DFT results

DFT-PBEsol predicts that a free-standing 2D crystal of MoW3S4Te4 (remark: doubtful: it includes the strain energy of another functional's geometry) has an alloy formation energy referenced to the corresponding WSTe and MoSTe sheets of -1.879 meV/atom.
DFT-PBE gives a free-standing 2D crystal of MoWS2Te2 (remark: doubtful: the cell and its end members may not have kept one structure) an alloy formation energy referenced to the corresponding WSTe and MoSTe sheets of -2.848 meV/atom.